Calculated properties

| Formula | Symmetry | System | Theory | Remark | me* [m0] | experiment |
|---|---|---|---|---|---|---|
| yttrium niobate | Cmmm, No. 65 | - | LAK | - | 0.94 | - |
| ordered LiTa0.5Nb0.5O3 | C2, No. 5 | +1% uniaxial strain along [010] | MS2 | doubtful | 4.05 | - |
| ordered In0.25Ga0.75Se0.75S0.25 | P3m1, No. 156 | +1% biaxial strain in the (0001) plane | LDA | - | 0.10 | - |
| Al2CTe | R3m, No. 160 | - | PBE | doubtful: the gap is so narrow that the bands may be inverted | 0.29 | - |
| ordered Hf0.5Zr0.5SnSe4 | C2, No. 5 | -3% biaxial strain in the (010) plane | r2SCAN | - | 0.55 | - |
| Na2PdC2 | P-3m1, No. 164 | at 2.5 GPa | r2SCAN | - | 0.22 | - |
| SnPtS4 | Imma | +1.5% shear strain between [100] and [010] | PBE | doubtful | 0.46 | - |
| Pb3ZrTi2O9 | Pmm2 | +1% biaxial strain in the (001) plane | r2SCAN | doubtful | 1.22 | - |
| CaSO4 | F-43m | at 1 GPa | PBEsol | - | 0.71 | - |
| ordered Hf0.25Ti0.75O2 | C2/m, No. 12 | - | GLLB-SC | doubtful | 1.28 | - |
| LiBe2BO3F2 | R32 | - | PBEsol | - | 0.66 | - |
| Pb2BiTaO6 | Amm2 | +2.4% biaxial strain in the (001) plane, other dimensions held | PBE | doubtful | 0.54 | - |
| Ge3SeTe2 | C2/m, No. 12 | - | r2SCAN | doubtful: the gap is so narrow that the bands may be inverted | 0.03 | - |
| alpha-cadmium indium selenide | - | +0.5% biaxial strain in the (001) plane | PBEsol | - | 0.11 | unstrained CdIn2Se4 (α, P-42m): electron mass 0.15 m_e (300 K, thermoelectric power) |
| Cs2LiInCl6 | R-3m, No. 166 | -1.6% biaxial strain in the (0001) plane | PBEsol | - | 0.70 | - |
| ordered PbS0.5Se0.25Te0.25 | Pmm2, No. 25 | - | PBE | doubtful: the gap is so narrow that the bands may be inverted | 0.18 | - |
| TlGeI3 | R3m, No. 160 | +1.6% uniaxial strain along [0001], other dimensions held | PBEsol | - | 0.18 | - |
| cubic perovskite calcium stannate | Pm-3m, No. 221 | - | PBE | - | 0.20 | - |
| TiSnS4 | P3m1, No. 156 | at 0.5 GPa | PBE+D3(BJ) | - | 0.74 | - |
| Ba3SrTa2O9 | P63/mmc, No. 194 | -1.6% biaxial strain in the (10-10) plane | r2SCAN | - | 1.28 | - |
| Sn3SiO8 | Cmmm | +3% uniaxial strain along [001] | GLLB-SC | - | 0.25 | - |
| MgZnSnO4 | Imma, No. 74 | - | PBEsol | - | 0.22 | - |
| Ba3ZrTi2O9 | P4mm | at 15 GPa | WC | - | 0.58 | - |
| wolframite-type nickel tungstate | - | -0.75% biaxial strain in the (001) plane | PBE | - | 0.88 | - |
| ordered CuGa0.5Al0.5O2 | Pnnm, No. 58 | - | TASK | - | 0.61 | - |
| MoSSe | P3m1, No. 156 | +1.5% biaxial strain in the (0001) plane, other dimensions held | GFN1-xTB (tight binding) | doubtful: it relaxed to a cell whose proportions differ from the given one's by over 8% | 0.80 | - |
| GaB3N2P2 | Pmm2, No. 25 | at 8 GPa | GLLB-SC | - | 0.42 | - |
| h-boron nitride | P63/mmc, No. 194 | -3% biaxial strain in the (0001) plane | non-SCC DFTB+LJ (tight binding) | - | 0.52 | - |
| ordered MgSn0.5Si0.5N2 | I-4, No. 82 | -3% biaxial strain in the (001) plane, other dimensions held | PBEsol | - | 0.28 | - |
| ordered ZnS0.1Se0.8Te0.1 | Cm, No. 8 | -3% biaxial strain in the (001) plane | PBEsol | - | 0.10 | - |
| Bi2BAlO6 | P4/mmm, No. 123 | - | PBE | - | 0.12 | - |
| Sn3S5Se | P3m1 | - | PBE+D3 | - | 0.38 | - |